We ran optB88-vdW//rev-vdW-DF2 on SiBr2CH3 adsorbed on Si-terminated ZrSi2(021) (axes c < a < b) (remark: the same calculation in rev-vdW-DF2 missed its lab check) and found that its formation energy (gas-phase reference states: CH4, SiH4, HBr, H2) is -2.76 eV.
When carbon on the selenium site (C_Se) in monoclinic As2Se3 [P21/c] (4e site, 2-fold As coordination, ⟨d⟩ = 2.41 Å) is calculated with HSE06 (remark: a lower state may be missing; a charge may not be stable), the E(0/2+) - E_VBM is 0.23 eV and the E_CBM - E(0/2+) is 1.81 eV.
We ran G0W0@r2SCAN + r2SCAN relaxation energies on a copper interstitial (Cu_i) in rhombohedral AlLaO3 (remark: a lower state may be missing; less sure for a partly filled d or f shell; r2SCAN misplaces the host's 4f levels; the host's gap may be too narrow; not converged with the cell's size; not checked against measurements) and found that its E(2+/3+) - E_VBM is 0.79 eV and its E(+/2+) - E_VBM is 2.46 eV.
We ran r2SCAN+rVV10 on the InP(110)-supported Mn_3 cluster (bare support) (most stable cluster geometry obtained, surface reaction not included) (remark: this method missed its lab check; an atom lies within the surface; includes a change of depth between the clusters; the intact adatom is only metastable; rests on an intact structure that is metastable against reacting with the surface) and found that its E_(N−1) + E1 − EN (adsorbed clusters and isolated adatom) is 0.67 eV.